Simulation summary

Task: estimate the r2SCAN+rVV10 result for polar orthorhombic (Pca21) HfO2 with uncompensated vacancies on 3.12% of the O sites ((001) film at 0% biaxial strain, Hf32O62 cell).
Answer: volume per cation site 32.95 Å³, d_polar, anion average, referenced to fluorite sites 0.302 Å and mean biaxial stress (tension positive) 0.0 GPa